With rSCAN, we obtain for B2 CoSi (uniaxial [001] strain of -0.8%) a theoretical band-gap energy of 0.0 eV.
Calculations on V2CrGaO6 in R3 with PBEsol yield a volume of 10 A^3/atom.
With r²SCAN, we obtain for NaGaSbH in P63mc a hole conductivity effective mass (directional harmonic mean) of 0.175 mₑ and a median of the energy distribution of optical transitions of 3.727 eV.
Calculations on BaAuP in P-6m2 (+1% uniaxial strain along [0001]) with LDA yield a volume of 25 A^3/atom.
With PBEsol, we obtain for NiCo4Ge2 in R-3m (+1.5% biaxial strain in the (0001) plane) a density of states within about 0.2 eV of the Fermi energy of 1.068 states/eV per atom, a spin polarisation in the vicinity of the Fermi level of -33.61 %, a maximum local spin moment of 0.602 μ_B, a strain energy E_s of 6.952 meV/atom and an avg. in-plane stress (+ = tension) of 6.139 GPa.
With rMS-RPBEl, we obtain for In3AlN3As in P3m1 (using the In3AlN3P cell parameters) a theoretical band-gap energy of 0.0 eV.
Calculations on Cr7Ga in I4/mmm with SevenNet-0 (machine-learned potential) yield a bulk elastic modulus of 139 GPa.
With PBEsol+D3, we obtain for CTe2 in Pbcn (remark: doubtful) an electron effective mass of 0.83 mₑ.